First-principles data

Q: What does r2SCAN give for Mn$_{2}$Pt$_{5}$Ga in #55?
A: The ΔE$_{f}$ is -0.7 eV per atom.

Task: estimate the r2SCAN result for the (110) garnet-type Na$_{3}$Ga$_{3}$Te$_{2}$O$_{12}$ surface.
Answer: γ$_{surf}$ 1.5 J m-2

Task: estimate the HSE06 result for Na2SnTeO6 in P21/c.
Answer: calculated E$_{gap}$ 3.0 eV

Task: estimate the the study of doping limits (r2SCAN, against HSE06's band edges) result for K$_{2}$(NO$_{2}$)(NO$_{3}$) in #1.
Answer: E$_{CBM}$ − E$_{pin}$ for n-type doping 0.24 eV

Q: What does r2SCANh give for Ca$_{7}$SnTa$_{12}$O$_{38}$ in #1 (non-spin-polarized)?
A: The calculated E$_{gap}$ is 3.1 eV.

Q: What does r2SCAN+rVV10 give for Li$_{2}$SnN$_{2}$ in #164?
A: The G is 101 GPa and the E is 240 GPa.

Task: estimate the PBEsol result for FeB$_{2}$ (iron diboride) in #62.
Answer: B$_{0}$ 333 GPa

Q: What does r2SCAN give for the (10$\bar{1}$) Ba$_{7}$VW$_{8}$O$_{32}$ surface in #1?
A: The γ$_{surf}$ is 0.5 J m-2.